PBEsol on HSE06 geometries predicts that the S_O–Ba_Hf complex in monoclinic hafnium(IV) oxide (P2_1/c) (charge -1, spin 1/2, on the O site with 3 Hf at a mean 2.08 Å, about C1 symmetry, nucleus: O with 3 Hf at 2.10 to 2.15 Å, 2.54 Å from the atom with the most spin) (remark: this charge is never the stable one) has an isotropic part of the ¹⁷O hyperfine tensor of -11.3 MHz, a ¹⁷O anisotropic hfi parameter (A∥ − a)/2 of -8.92 MHz, a CQ(¹⁷O) of 1.37 MHz and a N↑ − N↓ in the atom's Voronoi cell of 0.058 electrons.
DD-PBE0 on HSE06 geometries predicts that the V_Mg–N_O complex in magnesium monoxide (MgO) (charge +1, spin 1, about Cs symmetry, nucleus: O with 5 Mg at 1.98 to 2.07 Å, 2.54 Å from the atom with the most spin, mean of 2 alike) has an isotropic part of the ¹⁷O hyperfine tensor of -9.09 MHz, a ¹⁷O anisotropic hfi parameter (A∥ − a)/2 of -4.38 MHz, a CQ(¹⁷O) of 1.23 MHz and a N↑ − N↓ in the atom's Voronoi cell of 0.047 electrons.
DD-PBE0 on HSE06 geometries predicts that Ta on Al's site in alpha-Al2O3 (R-3c) (charge -1, spin 3/2, about C3 symmetry, nucleus: O with 4 Al at 1.85 to 2.00 Å, 3.23 Å from the atom with the most spin, mean of 3 alike) has an isotropic part of the ¹⁷O hyperfine tensor of -1.83 MHz, a ¹⁷O anisotropic hfi parameter (A∥ − a)/2 of -0.52 MHz, a CQ(¹⁷O) of 2.29 MHz and a N↑ − N↓ in the atom's Voronoi cell of 0.016 electrons.
DD-PBE0 on HSE06 geometries gives the V_O–C_O complex in beta-gallium sesquioxide (C2/m) (charge -1, spin 1/2, on the O site with 3 Ga at a mean 1.91 Å and the O site with 4 Ga at a mean 2.01 Å, about Cs symmetry, nucleus: O with 3 Ga at 1.84 to 1.94 Å, 3.27 Å from the atom with the most spin, mean of 2 alike) (remark: this charge is never the stable one) an isotropic part of the ¹⁷O hyperfine tensor of -11.8 MHz, a ¹⁷O anisotropic hfi parameter (A∥ − a)/2 of -2.03 MHz, a CQ(¹⁷O) of 4.99 MHz and a N↑ − N↓ in the atom's Voronoi cell of 0.023 electrons.
r²SCAN on HSE06 geometries gives the Si_La–N_O complex in hexagonal lanthanum sesquioxide (P-3m1) (charge +1, spin 1/2, on the O site with 6 La at a mean 2.73 Å, about Cs symmetry, nucleus: O with 1 Si at 1.65 Å and 3 La at 2.67 to 2.82 Å, 3.15 Å from the atom with the most spin, mean of 2 alike) (remark: this charge is never the stable one; in a test radical the isotropic part was over 25% off the all-electron value) an isotropic part of the ¹⁷O hyperfine tensor of -5.68 MHz and a ¹⁷O anisotropic hfi parameter (A∥ − a)/2 of -2.95 MHz.
DD-PBE0 on HSE06 geometries gives the Ta_Zr–Sc_Zr complex in monoclinic zirconium(IV) oxide (P2_1/c) (charge +1, spin 1/2, about C1 symmetry, nucleus: O with 3 Zr at 2.06 to 2.16 Å, 2.73 Å from the atom with the most spin) an isotropic part of the ¹⁷O hyperfine tensor of -3.57 MHz, a ¹⁷O anisotropic hfi parameter (A∥ − a)/2 of -5.81 MHz and a N↑ − N↓ in the atom's Voronoi cell of 0.032 electrons.
PBEsol on HSE06 geometries predicts that a vacancy of Si in HfSiO4 (I41/amd) (charge +2, spin 2, about Cs symmetry, nucleus: O with 1 O at 1.32 Å and 2 Hf at 2.27 to 2.81 Å, 5.44 Å from the atom with the most spin) (remark: a lower, rearranged state exists; the state is in doubt) has an isotropic part of the ¹⁷O hyperfine tensor of -8.85 MHz, a ¹⁷O anisotropic hfi parameter (A∥ − a)/2 of -16.8 MHz, a CQ(¹⁷O) of -12.2 MHz and a N↑ − N↓ in the atom's Voronoi cell of 0.536 electrons.
r²SCAN on HSE06 geometries predicts that the Y_Zr–Ti_Hf complex in ordered Hf0.5Zr0.5O2 (Pc) (polar orthorhombic phase, Hf and Zr in alternate (001) planes, charge 0, spin 1/2, about C1 symmetry, nucleus: O with 1 Ti at 2.03 Å, 1 Hf at 2.11 Å, 1 O at 2.23 Å and 1 Y at 2.38 Å, with the most spin) (remark: a lower, rearranged state exists; in a test radical the isotropic part was over 25% off the all-electron value) has an isotropic part of the ¹⁷O hyperfine tensor of -82.0 MHz and a ¹⁷O anisotropic hfi parameter (A∥ − a)/2 of -73.9 MHz.